Simulation summary

UHBr6 (space group #2) by HSE06 -> calculated band gap 2.73 eV
AcFeTh2N5 (space group #140) by HSE06 -> calculated band gap 0.77 eV
Sc4AgAu3 (space group #166) by r2SCAN -> calculated band gap 0.00 eV
SrRh6Ga12 (space group #166) by r2SCAN -> calculated band gap 0.00 eV
PaCl4 (space group #88) by HSE06 -> calculated band gap 2.87 eV
NaGaCl4 (space group #19) by HSE06 -> calculated band gap 5.89 eV
K3CdF7 (space group Cm) by HSE06 -> calculated band gap 2.71 eV
BiCu2F8 (space group I422) by HSE06 -> calculated band gap 0.00 eV
AgMn5Cl12 (space group #12) by r2SCAN+U+rVV10 -> calculated band gap 0.27 eV
C8H12N6O7 (space group #4) by HSE06 -> calculated band gap 3.43 eV
Na8SnSb4 (space group Fd-3m) by HSE06 -> calculated band gap 0.79 eV
MnTiF6 (space group #148) by HSE06 -> calculated band gap 3.94 eV
CsYMo2O8 (space group #13) by HSE06 -> calculated band gap 5.03 eV
TiPt6Sb (space group #123) by r2SCAN -> calculated band gap 0.00 eV
ZrTiIr2Sb2 (space group Pm) by HSE06 -> calculated band gap 1.79 eV
K8ThMo6O24 (space group #2) by HSE06 -> calculated band gap 5.54 eV